Calculated properties

| crystal | space group | case | theory | remark | result |
|---|---|---|---|---|---|
| Ca3Zn2Ge4 | No. 12 | (110) surface, 11.7 Å film | HSEsol | - | calculated band gap 0.0 eV |
| ordered In0.6Al0.4As0.8Sb0.2 | No. 44 | (010) surface, 4.3 Å film | DFT (r2SCAN) | - | ionization energy 5.0 eV |
| TaRuCoGa | F-43m | neutral Ta-on-Ga antisite, 32-atom cell, from the pure elements | MACE-MPA-0 (machine-learned potential) | - | E_f 1.3 eV |
| CdIn4As4Se | No. 160 | (11-20) surface, 4.3 Å film | hybrid DFT (HSE06) | - | calculated direct band gap 2.182 eV |
| ε-Fe2N-type W2C | - | substitutional bromine impurity at the carbon site (Br_{C}) (site 1 of 2), 1 in 9 | SOGGA | - | DOS within ~0.4 eV of E_F 0.546 states/eV per atom |
| La5Ge2Te | No. 69 | neutral vacant tellurium site (Va_{Te}), 32-atom cell | DFT (r2SCAN) | - | DOS within ~0.4 eV of E_F 1.005 states/eV per atom |
| ordered Mg0.375Cd0.375Zn0.25O | No. 38 | - | hybrid DFT (HSE06) | - | calculated maximum bandgap in the neighbourhood of the Fermi energy 1.998 eV; calculated E_LUMO − E_HOMO 1.998 eV |
| SrAg2Al5 | Immm | neutral Al vacancy (2-fold site), 32-atom cell, from the pure elements | hybrid DFT (HSE06) | doubtful: it includes the strain energy of another functional's geometry | E_f 0.8 eV |
| Pd3Cu | No. 194 | - | MACE-MPA-0 (machine-learned potential) | - | formation energy from the elements 0.0 eV atom⁻¹ |
| YPtPdIn | No. 186 | neutral native palladium interstitial (Pd_{i}), 32-atom cell | hybrid DFT (HSE06) | - | DOS within ~0.4 eV of E_F 0.433 states/eV per atom |
| CuSnBiTe3 | No. 11 | (010) surface, 8.5 Å film | hybrid DFT (HSE06) | - | calculated band gap 1.2 eV |
| Sr2Ir2Sn | No. 15 | - | PET-OMAD-S (machine-learned potential) | - | bulk modulus B_0 73 GPa |